[HSE06] MgZrNi2Bi2 (I-42d), (001) surface, ending in 2 Ni over MgZrBi2, from the bulk band edges: ionization energy = 3.6 eV